Simulation summary

We ran r2SCAN, intrinsic part, bands filled at 300 K on AlPt2Ta18Sb3 [P-3] and found that its r2SCAN SHC is -1168 ħ/e S/cm and its r2SCAN spin Hall conductivity with spin polarization parallel to the spin current is 86 ħ/e S/cm.
When Ta16B15 [Cmm2] is calculated with r2SCAN, intrinsic part, bands filled at 300 K, the r2SCAN SHC is -1414 ħ/e S/cm and the r2SCAN spin Hall conductivity with spin polarization parallel to the spin current is 168 ħ/e S/cm.
We ran r2SCAN, intrinsic part, bands filled at 300 K on Bi7BaO [P-3m1] and found that its r2SCAN SHC is 514 ħ/e S/cm and its r2SCAN spin Hall conductivity with spin polarization parallel to the spin current is 266 ħ/e S/cm.
We ran r2SCAN, intrinsic part, bands filled at 300 K on Ag4Pd4Au2Po4Te7 [C2/m] and found that its r2SCAN SHC is 837 ħ/e S/cm and its r2SCAN spin Hall conductivity with spin polarization parallel to the spin current is 327 ħ/e S/cm.
When ThHTe [P4/nmm] is calculated with r2SCAN, intrinsic part, bands filled at 300 K, the r2SCAN SHC is -26 ħ/e S/cm and the r2SCAN spin Hall conductivity with spin polarization parallel to the spin current is 17 ħ/e S/cm.
When WHf2Te2 [I4/mmm] is calculated with r2SCAN, intrinsic part, bands filled at 300 K, the r2SCAN SHC is -379 ħ/e S/cm and the r2SCAN spin Hall conductivity with spin polarization parallel to the spin current is 262 ħ/e S/cm.
When CuTe5 [Cmcm] is calculated with r2SCAN, intrinsic part, bands filled at 300 K, the r2SCAN SHC is -89 ħ/e S/cm and the r2SCAN spin Hall conductivity with spin polarization parallel to the spin current is 460 ħ/e S/cm.
When GaZnTa4C [F-43m] is calculated with r2SCAN, intrinsic part, bands filled at 300 K, the r2SCAN SHC is -760 ħ/e S/cm and the r2SCAN spin Hall conductivity with spin polarization parallel to the spin current is 0 ħ/e S/cm.
When Ta6O [C2/c] is calculated with r2SCAN, intrinsic part, bands filled at 300 K, the r2SCAN SHC is -883 ħ/e S/cm and the r2SCAN spin Hall conductivity with spin polarization parallel to the spin current is 401 ħ/e S/cm.
When Nb2TaHO3 [P4/mmm] is calculated with r2SCAN, intrinsic part, bands filled at 300 K, the r2SCAN SHC is -134 ħ/e S/cm and the r2SCAN spin Hall conductivity with spin polarization parallel to the spin current is 57 ħ/e S/cm.
We ran r2SCAN, intrinsic part, bands filled at 300 K on Hf2N [P-3m1] and found that its r2SCAN SHC is -200 ħ/e S/cm and its r2SCAN spin Hall conductivity with spin polarization parallel to the spin current is 71 ħ/e S/cm.
When Bi4Te [Cm] is calculated with r2SCAN, intrinsic part, bands filled at 300 K, the r2SCAN SHC is 619 ħ/e S/cm and the r2SCAN spin Hall conductivity with spin polarization parallel to the spin current is 293 ħ/e S/cm.
When Pt3LaSe4 [Pm-3n] is calculated with r2SCAN, intrinsic part, bands filled at 300 K, the r2SCAN SHC is -37 ħ/e S/cm and the r2SCAN spin Hall conductivity with spin polarization parallel to the spin current is 0 ħ/e S/cm.
We ran r2SCAN, intrinsic part, bands filled at 300 K on Ni2Cu7Te12 [P-31m] and found that its r2SCAN SHC is 198 ħ/e S/cm.
When Hf3NH3 [R3m] is calculated with r2SCAN, intrinsic part, bands filled at 300 K, the r2SCAN SHC is -692 ħ/e S/cm and the r2SCAN spin Hall conductivity with spin polarization parallel to the spin current is 200 ħ/e S/cm.
When IrMgAs [C2/m] is calculated with r2SCAN, intrinsic part, bands filled at 300 K, the r2SCAN SHC is 284 ħ/e S/cm and the r2SCAN spin Hall conductivity with spin polarization parallel to the spin current is 144 ħ/e S/cm.
When Th3Ge2 [P4/mbm] is calculated with r2SCAN, intrinsic part, bands filled at 300 K, the r2SCAN SHC is -319 ħ/e S/cm and the r2SCAN spin Hall conductivity with spin polarization parallel to the spin current is 206 ħ/e S/cm.
When Zn3Ta3C [Fd-3m] is calculated with r2SCAN, intrinsic part, bands filled at 300 K, the r2SCAN SHC is -603 ħ/e S/cm and the r2SCAN spin Hall conductivity with spin polarization parallel to the spin current is 0 ħ/e S/cm.
We ran r2SCAN, intrinsic part, bands filled at 300 K on Nb4PbO6 [P4/mmm] and found that its r2SCAN SHC is -61 ħ/e S/cm and its r2SCAN spin Hall conductivity with spin polarization parallel to the spin current is 52 ħ/e S/cm.
When Pd7Ge [Fm-3m] is calculated with r2SCAN, intrinsic part, bands filled at 300 K, the r2SCAN SHC is 436 ħ/e S/cm and the r2SCAN spin Hall conductivity with spin polarization parallel to the spin current is 0 ħ/e S/cm.
We ran r2SCAN, intrinsic part, bands filled at 300 K on TaW [Cmmm] and found that its r2SCAN SHC is -392 ħ/e S/cm and its r2SCAN spin Hall conductivity with spin polarization parallel to the spin current is 234 ħ/e S/cm.
We ran r2SCAN, intrinsic part, bands filled at 300 K on Bi2Mg [Cmcm] and found that its r2SCAN SHC is 587 ħ/e S/cm and its r2SCAN spin Hall conductivity with spin polarization parallel to the spin current is 228 ħ/e S/cm.
We ran r2SCAN, intrinsic part, bands filled at 300 K on Ta2S [P63/mmc] and found that its r2SCAN SHC is -467 ħ/e S/cm and its r2SCAN spin Hall conductivity with spin polarization parallel to the spin current is 45 ħ/e S/cm.
When Bi2Ir3SeS [R3m] is calculated with r2SCAN, intrinsic part, bands filled at 300 K, the r2SCAN SHC is 389 ħ/e S/cm and the r2SCAN spin Hall conductivity with spin polarization parallel to the spin current is 448 ħ/e S/cm.
We ran r2SCAN, intrinsic part, bands filled at 300 K on Ta10Sb5As2I [Pm] and found that its r2SCAN SHC is -791 ħ/e S/cm and its r2SCAN spin Hall conductivity with spin polarization parallel to the spin current is 289 ħ/e S/cm.
When Bi8Cu3LiTe2 [R3m] is calculated with r2SCAN, intrinsic part, bands filled at 300 K, the r2SCAN SHC is 425 ħ/e S/cm and the r2SCAN spin Hall conductivity with spin polarization parallel to the spin current is 571 ħ/e S/cm.
We ran r2SCAN, intrinsic part, bands filled at 300 K on Bi7In3Ta3Mg2 [P4/nmm] and found that its r2SCAN SHC is 111 ħ/e S/cm.
When ZnIrAs [C2/m] is calculated with r2SCAN, intrinsic part, bands filled at 300 K, the r2SCAN SHC is 305 ħ/e S/cm and the r2SCAN spin Hall conductivity with spin polarization parallel to the spin current is 339 ħ/e S/cm.
When CoSn-type TlPt is calculated with r2SCAN, intrinsic part, bands filled at 300 K, the r2SCAN SHC is 313 ħ/e S/cm and the r2SCAN spin Hall conductivity with spin polarization parallel to the spin current is 280 ħ/e S/cm.
When Bi4Cd [P21/c] is calculated with r2SCAN, intrinsic part, bands filled at 300 K, the r2SCAN SHC is 213 ħ/e S/cm and the r2SCAN spin Hall conductivity with spin polarization parallel to the spin current is 144 ħ/e S/cm.
When Bi5Pb2In5Ta3 [P4/nmm] is calculated with r2SCAN, intrinsic part, bands filled at 300 K, the r2SCAN SHC is 447 ħ/e S/cm and the r2SCAN spin Hall conductivity with spin polarization parallel to the spin current is 277 ħ/e S/cm.
When Ta11HfC6 [P31m] is calculated with r2SCAN, intrinsic part, bands filled at 300 K, the r2SCAN SHC is -1224 ħ/e S/cm.